Simulation summary

crystal, symmetry, case, lab value, functional, remark, static εr
Sr3SeTe2, Immm, -, -, r2SCAN meta-GGA, -, 11.1
BaO2, Cmcm, uniaxial [010] strain of -2.4%, "unstrained BaO2 (C11, I4/mmm): static permittivity = 10.7 (at 2 MHz)", GGA-PBEsol, -, 8.5
Zn3SeTeS, Cc, -, -, r2SCAN meta-GGA, -, 9.8
AgIn2AsS2, I-4m2, -, -, SOGGA11, doubtful, 12.0